We ran HSE06 on a Ta_Hf center (site 2 of 3) in Hf3TiIn (space group Cmcm, orthorhombic) (16.7% Ta doping) and found that its DOS within ~0.4 eV of EF is 0.622 states/eV per atom.

We ran HSE06 on a C_N center in Ba2NH (space group P-3m1, trigonal) (substituted fraction x = 1/9) (remark: doubtful: it includes the strain energy of another functional's geometry) and found that its ΔE_sub is 3.65 eV.

When Hf6Ta4Ga5Ge (space group C2) (middle pair) is calculated with PET-OMat-S (machine-learned potential), the energy of the pair relative to the two isolated defects is 0.016 eV.

We ran HISS on a (100)-oriented CaRuSn surface (space group P4/nmm, tetragonal) (slab thickness = 6.8 Å) (remark: doubtful) and found that its electron work function is 3.53 eV.